Simulation summary

CaSn₄Te₅ [R3̄m] by HSE06 => calculated band gap 0.57 eV
spinel cadmium aluminate [Fd3̄m] by r²SCAN => magnetic moment 0.00 μB/atom
Ba₃MoN₃ [P6₃/m] by r²SCAN => density 5.31 g/cm³, energy above competing phases 20 meV/atom, cohesive energy 4.64 eV/atom, states at Fermi level 0.13 per eV per atom
Sc2TeS2 [Fddd] by HSE06 => calculated least direct gap 0.68 eV